crystal  space group  method  result
monoclinic Cu2 F1 P1 S4 Sn1  P2_1, no. 4  r2SCAN+rVV10  mean atomic volume 18.6 Å³ per atom
trigonal Bi2 Sb1 Se5  P-3m1, no. 164  r2SCAN+rVV10  mass per unit volume 6.96 g/cm3; energy relative to the most stable decomposition products 109 meV per atom; cohesive energy per atom 2.93 eV per atom; DOS at the Fermi level 0.28 per eV per atom
monoclinic Bi1 O5 Ru2  P2_1, no. 4  r2SCAN+rVV10  mean atomic volume 12.4 Å³ per atom
trigonal Ag7 Al1 F27 Fe3 Mg7 O3  P3, no. 143  r2SCAN+U  incompressibility 94 GPa